DFT results

When Hf2PtPd (Amm2) is calculated with MACE-MPA-0 (machine-learned potential), the Hill-averaged shear modulus G_H is 45.99 GPa, the Young's modulus (Voigt–Reuss–Hill average) is 125.6 GPa, the Poisson's ratio (Voigt–Reuss–Hill average) is 0.365, the longitudinal sound speed in the polycrystalline material is 3.857 km/s, the v_t (polycrystal) is 1.776 km/s and the Debye temperature Θ_D from the average sound velocity is 224.2 K.

When CuGaHg2SSe3 (P1, triclinic) is calculated with PBEsol, the Hill-averaged shear modulus G_H is 21.42 GPa, the Young's modulus (Voigt–Reuss–Hill average) is 57.67 GPa, the maximum phonon frequency at Γ (simulation cell) is 321.0 cm⁻¹, the mixing energy relative to CuHg2GaSe4 and CuHg2GaS4 in the I-4 structure is 2.033 meV/atom, the Poisson's ratio (Voigt–Reuss–Hill average) is 0.346 and the longitudinal sound speed in the polycrystalline material is 3.618 km/s.

When ZrVAs (I4/mmm) is calculated with SevenNet-l3i5 (machine-learned potential), the Hill-averaged shear modulus G_H is 64.19 GPa, the Young's modulus (Voigt–Reuss–Hill average) is 170.0 GPa, the elastic stiffness coefficient c11 is 209.0 GPa, the elastic stiffness coefficient c12 is 138.1 GPa, the elastic stiffness coefficient c13 is 117.1 GPa and the elastic stiffness coefficient c33 is 300.3 GPa.

When K2WO4 (potassium orthotungstate) (I-42m, tetragonal) is calculated with PBEsol, the Hill-averaged shear modulus G_H is 4.02 GPa, the Young's modulus (Voigt–Reuss–Hill average) is 11.26 GPa, the elastic stiffness coefficient c11 is 28.79 GPa, the elastic stiffness coefficient c12 is 17.20 GPa and the elastic stiffness coefficient c13 is 15.82 GPa.